First-principles data

Formula & Space group & System & Theory & Remark & Result \\
\hline
Si(110) slab with H atoms on the remaining surface sites & - & band of the Si-H stretch of SiH2 bonded to Cl and Si (2 modes per cell) at the reacting site before the step SiH2Cl* → SiH* + HCl(g) (at two bonded surface atoms (Si-SiH2Cl and Si-H)), cell covering 1.3 square nanometres & rev-vdW-DF2 & - & intensity-weighted centroid of the harmonic frequencies 2156 1/cm \\
pristine NiAl(110) & - & F atom (bonded to Ti, and to Al of the surface; one of 3 alike) of intact adsorbed TiF4, adsorbate coverage of 1.08 per nm² & RPBE ΔSCF on r2SCAN+rVV10 geometries & its lab check passed, but had no case like this & F 1s XPS peak position on a Fermi-referenced binding-energy scale calibrated with one measured line 685.06 eV \\
diamond (C) & - & F interstitial defect (Fᵢ), +1 charge state, excluding phonon scattering by free carriers & PBEsol (partly with r2SCAN force constants) + T-matrix and Boltzmann transport & the same calculation in r2SCAN missed its lab check on dopants that give free carriers; from a small supercell, whose images affect the defect strongly; rough, as an atom is too loosely held to be harmonic & defect density required to reduce the lattice thermal conductivity by 10% at 300 K 3.9e+18 cm^-3; defect density required to reduce the lattice thermal conductivity by 50% at 300 K 5.6e+19 cm^-3 \\
GaN(0001̄) surface with hydrogen adatoms & - & neutral Si atom on Ga's site, H-covered to 0.75 monolayer, 1.05 nm² periodic surface cell & r2SCAN+rVV10 & its electronic state is in doubt; the polar slab has an unscreened field & Bader charge of the Si atom (in the second atomic layer) 3.15 e \\
amorphous multicomponent oxide with In, Ga and Zn cations in a mole ratio of 2:1:1 & - & O atom (bonded to 2 In and 1 Ga at 1.84 to 2.17 Å), defect-free quenched configuration #7 & LAK on r2SCAN geometries & such values missed their lab check; a learned potential made the glass; the sign means little, as η is near 1 & ¹⁷O quadrupolar coupling constant C_Q -4.43 MHz \\
amorphous In-Ga-Zn oxide (In:Ga:Zn = 1:3:2) & - & O atom (neighbours Ga at 1.81 Å (which has 3 O), Ga at 1.90 Å (4 O), Zn at 2.09 Å (4 O); 2.7 Å from the defect) at an O vacancy (charge +2; the missing O was bonded to 2 Ga and 1 Zn; nearest metals Ga at 2.3 Å, Zn at 2.7 Å, Ga at 3.2 Å, Ga at 3.4 Å and Zn at 3.5 Å) & r²SCAN & not checked against measurements; a learned potential made the glass; without the cell's charged background, about 0.2 eV higher per unit of positive charge; with the core hole its sign may differ & initial-state contribution to the O 1s binding energy shift from the average over O atoms in the defect-free film 0.51 eV; ΔE_B(O 1s, initial state) with respect to the same site in the defect-free cell 0.49 eV \\
AlAs & F4̄3m, no. 216 & (111)[112̄] shear loading, all other σ_ij = 0 & RPBE & - & true shear stress at a shear strain of 1.4% 0.45 GPa; true shear stress at a shear strain of 3.5% 1.08 GPa; true shear stress at a shear strain of 7% 2.03 GPa; true shear stress at a shear strain of 10.5% 2.86 GPa; true shear stress at a shear strain of 14% 3.55 GPa; true shear stress at a shear strain of 17.5% 4.13 GPa \\
CH₃N(CH)CHCN(CH₃)CH₃ adsorbed on the Co (0001) facet & - & - & rev-vdW-DF2 & - & nearest-neighbour C_ads–Co_surf distance 1.89 angstrom; nearest-neighbour N_ads–Co_surf distance 2.02 angstrom; maximum C-N bond length within the adsorbate 1.48 angstrom; length of the C–C bond in the adsorbed state 1.42 angstrom \\
Al on Hf's site in a stack of amorphous HfO2 and amorphous SiO2 between TiN(001) electrodes with 1.7 more O per nm² & - & distance 2.4 Å to the electrode's outermost atomic plane, interface 1 with amorphous HfO₂, bonds to 1 N + 6 O, 8.6×10¹³ cm⁻² & LAK & one site in one model; only its sign was checked against measurements & change in electron barrier height, ΔΦ_B,n (positive = higher EWF) 0.22 eV \\
Ga₂O₃ in the amorphous phase & - & Ga atom (bonded to 4 O; 3.82 Å from the defect) at interstitial H (charge -1; as a hydroxyl; nearest metals Ga at 2.5 Å, Ga at 2.5 Å, Ga at 2.8 Å, Ga at 3.0 Å and Ga at 3.0 Å) & HSE06 on r2SCAN geometries & such values missed their lab check; a learned potential made the glass; metals trap two of the electrons, and in HSE06 such forms are almost never as stable as charge +1; includes a lasting rearrangement of the glass & ⁷¹Ga quadrupole coupling constant (C_Q) 10.0 MHz \\
the third transition state in the aqueous cleavage of the Si-N bond of SiCl(OH)2-NHSiH3 (a cluster model of nitride with leftover Cl) by water & - & 3 further explicit waters, in pure water, associative path; at this point: H transfer & ωB97M-V/SMD//B3LYP-D4 & - & Wiberg index of the scissile Si–N bond to the leaving group 0.63; IAO charge on the central Si atom 1.75 e; IAO charge on the leaving N -1.08 e \\
wz-AlN:Ca,Si with 16.7% Ca and 16.7% Si as percentages of all cation sites & - & (0001) film, biaxial strain ε = -1%, one quasi-random cation arrangement in an Al₃₂Ca₈Si₈N₄₈ cell & LDA & not checked against measurements & cell parameter a 3.130 angstrom; lattice parameter c 5.072 angstrom \\
the aqueous oxidation of the In-N bond of InCl2(H2O)-NH2 (a cluster model of InN) by H2O2 & - & 3 further explicit waters, etchant at 1 mol/L, multistep oxidation & ωB97M-V/C-PCM//B3LYP-D4 & this method missed its lab check; no saddle was found, so a constrained structure stands in for it; includes the metal's uptake of water; the metal may hold too few waters & Gibbs free energy change at 25 °C from the separated reactants to transition state 1 (In-O bond-forming step) 54.0 kJ/mol \\
gaseous MgH(OH) & - & name: hydrido(hydroxo)magnesium & r2SCAN-D4//ωB97X-D3(BJ) & not checked against measurements & ionization energy without geometry relaxation 10.00 eV; adiabatic ionization energy (rearranged cation) 7.19 eV; adiabatic EA 0.32 eV; vertical detachment energy of the anion 0.79 eV \\
the aqueous equilibrium [Co(C3H4N2)(H2O)5]²⁺ + C3H4N2 ⇌ [Co(C3H4N2)2(H2O)4]²⁺ + H2O & - & ligand, in any protonation state: imidazole & LC-ωPBE-D3(BJ)/SMD//B3LYP-D4 with no outer waters & the same calculation in ωB97M-V/SMD missed its lab check; the method's mean absolute error on like measurements is 8.8 log units & base-10 logarithm of the binding constant K at 25 °C 4.6 \\
amorphous Si4O5N2 & - & reaction Si-N + NH3 → Si-NH2 + H-N of one molecule with one Si-N bond, at one 1.71 Å bond picked as typical, with the attacked Si bonded to 4 N, and the leaving N to 3 Si at angles of 113° and 129° to the bond & r2SCAN+rVV10 & barely checked against measurements; a learned potential made the glass; other bonds change too; probably about 0.2 eV too low, to judge by coupled cluster on molecules; includes the molecule's move from another atom, where it may react more easily; the attacked bond doesn't fully break & reaction barrier measured from the molecule's most stable state beside the bond 1.30 eV \\
SiO₂ on a 4H-SiC(11̄00) substrate & - & model's 9 Si atoms bonded to three O and one C in the amorphous SiO2 in a stack & PBEsol on HSE06 geometries & atoms' shifts narrowly missed their lab check; one small model of the interface; the frozen core made Si's shifts 12% too large in test molecules; includes this model's interface dipole & mean initial-state Si 2p binding-energy shift (relative to the mean line inside the 4H-SiC) 0.64 eV; lowest initial-state Si 2p binding-energy shift (relative to the mean line inside the 4H-SiC) 0.53 eV; highest initial-state Si 2p binding-energy shift (relative to the mean line inside the 4H-SiC) 0.73 eV \\
2H-WSe₂ & - & Ag substituting for W (Ag_{W}) & r2SCAN+rVV10 with HSE06 band edges & a lower state may be missing; such peaks were too low in GaN & emission peak energy for radiative electron capture in charge state 0 0.74 eV \\
amorphous ternary oxide containing gallium and zinc in a mole ratio of 1 to 1 & - & O atom (bonded to 2 Ga and 1 Zn; 3.86 Å from the defect) at interstitial H (charge +1; as a hydroxyl; nearest metals Ga at 2.3 Å, Zn at 2.3 Å, Ga at 2.4 Å, Ga at 2.6 Å and Zn at 2.8 Å) & r²SCAN & such values missed their lab check; a learned potential made the glass & ¹⁷O quadrupolar coupling constant C_Q 6.31 MHz; quadrupolar asymmetry 0.62 \\
MoO₂(CH₃)Br adsorbed on the Mo (110) facet & - & - & rev-vdW-DF2 & - & adsorbate net charge from Bader charge analysis -2.29 e; work function shift on adsorption at 1 adsorbate per 1.12 nm² -0.49 eV; largest harmonic frequency of the adsorbed species 3010 1/cm \\
VF2 & P42/mnm & - & RPBE//rev-vdW-DF2 & not checked against measurements; has imaginary modes; open d shells are described poorly without a U & formation enthalpy -2.40 eV per atom \\
a-SiO₂ (4.1 OH/nm²) & - & reaction O-H* + Ru(dmbd)(CO)3 → O-Ru(CO)3(dmbd·H)* (Ru(dmbd)(CO)3 = tricarbonyl(2,3-dimethylbutadiene)ruthenium) at a full inhibitor layer of (dimethylamino)trimethylsilane (bound by SiMe3(NMe2) + H* → SiC3H9* + C2H7N; 2.8 per nm²), cell footprint 1.45 nm² & r2SCAN+rVV10 & not checked against measurements; a higher saddle may lie on the way; one patch of a glass that a learned potential made; the slab has a lower form & saddle-point energy relative to the isolated reactants 3.03 eV; ΔE‡ (from the adsorbed state) 3.59 eV \\
reaction Ti(N(CH3)2)N* → Ti(N(CH3)2)* + N* on N/Ti-terminated TiN(100) & - & - & harmonic transition-state theory on rev-vdW-DF2 & this method missed its lab check on barriers & log10 of the forward rate constant in s⁻¹ at 200 °C -20.3; log10 of the forward rate constant in s⁻¹ at 300 °C -14.4; log10 of the forward rate constant in s⁻¹ at 400 °C -10.2; log10 of the reverse reaction rate per site in s⁻¹ at unit coverages and 300 °C 11.8 \\
vacancy on an inner site of N in free-standing monolayer MoSi2N4 & - & - & HSE & such sites, shapes and spins missed their lab check & net spin polarization N_↑ − N_↓ in the +1 charge state 0.0 Bohr magnetons; net spin polarization N_↑ − N_↓ in the 0 charge state 1 Bohr magnetons; net spin polarization N_↑ − N_↓ in the -1 charge state 2 Bohr magnetons \\
WN & Pm3̄m, no. 221 & Ni substituting for N (Ni_{N}), chemical potentials bounded by the elemental phases or spontaneous vacancy formation, competing compounds not considered & r²SCAN & not checked against measurements & E_sol(Ni), W-rich, μ_Ni = E_bulk(Ni) 2.00 eV; E_sol(Ni), N-rich, μ_Ni = E_bulk(Ni) 2.96 eV \\
bare W(110) & - & C atom (bonded to 2 O, and to 2 W of the surface) of intact adsorbed CO2, coverage 0.88 per nm² & r2SCAN+rVV10 & at best metastable, as a reacted form is lower & shortest C-O bond distance 1.30 angstrom; C-O bond length (max) 1.39 angstrom; closest C–W contact distance to the surface 2.10 angstrom; maximum bond length r_max(C–W_surf) 2.35 angstrom; height above the topmost non-hydrogen atom of the adsorbate-free surface 1.5 angstrom \\
hydroxylated alpha-Al₂O₃ (0001) carrying 15.3 × 10¹⁴ bridging OH/cm² & - & band of the bend of OH bonded to two Al (the 3rd highest in wavenumber of 3 such; one mode per cell) at the reacting site before the step O-H* + SiCl4 → O-SiCl3* + HCl, cell covering 1.4 square nanometres & r2SCAN+rVV10 & not checked against measurements; less sure, as it couples to atoms that were held & integrated IR absorption intensity per cell, polarised along the surface normal 4.9 km/mol \\
Pd-for-Mo substitution in a freestanding 2H-phase MoS₂ monolayer & - & - & r2SCAN+rVV10+SOC & such values missed their lab check & (2+/1+) CTL above the VBM -0.70 eV; (2+/1+) CTL below the CBM 2.43 eV; (+2/+1) charge transition level relative to the vacuum level -6.82 eV; (1-/2-) CTL above the VBM 2.33 eV; (1-/2-) CTL below the CBM -0.60 eV; (-1/-2) charge transition level relative to the vacuum level -3.79 eV \\
F_i at the fcc Cu asymmetric Σ75 (3 4̄ 0)/(2 1̄1 10) GB (52.2° misorientation) & - & rank 2 among 62 sites, lowest MLIP energy first, solute density 1.04 nm⁻² & r2SCAN + Landauer transport & this method missed its lab check on pure metals' clean boundaries; the solute changed the boundary's structure & added area-specific resistance vs. the undoped boundary 0.074 fΩ m²; specific resistance 0.270 fΩ m²; mean electron reflectance 24.0 %; Landauer G/A 0.8878 ×10¹⁵ S/m² \\
amorphous In-Ga-Zn oxide (In:Ga:Zn = 4:2:3) & - & O atom (bonded to 1 In and 2 Zn; 3.53 Å from the defect) at interstitial H (charge +1; as a hydroxyl; nearest metals In at 2.6 Å, In at 2.6 Å, In at 2.7 Å, Ga at 2.8 Å and In at 3.0 Å) & r²SCAN & such values missed their lab check; a learned potential made the glass & ¹⁷O quadrupolar coupling constant C_Q 4.18 MHz; quadrupolar asymmetry 0.56 \\
β-Si₃N₄ & P6₃/m, no. 176 & Y substituting for Si (Y_{Si}), net spin moment: 2 μB for charge +1, 1 μB for charge 0 & HSE & it has rearranged away from the named sites & (1+/0) CTL above the VBM 0.34 eV; (1+/0) CTL below the CBM 5.43 eV \\
monoclinic HfO₂ & - & Ti substituting for Hf paired with an O vacancy (Ti_{Hf}–V_{O}), charge 0, spin 1, on the O site with 3 Hf at a mean 2.08 Å, about C1 symmetry, nucleus: Hf with 7 O at 2.06 to 2.26 Å, 3.33 Å from the atom with the most spin & DD-PBE0 on HSE06 geometries & hardly checked against measurements for such a metal; the isotropic part lacks core polarization & isotropic component of the ¹⁷⁷Hf hyperfine tensor 7.26 MHz; axial hyperfine constant b of hafnium-177 with A∥ = a + 2b -0.20 MHz \\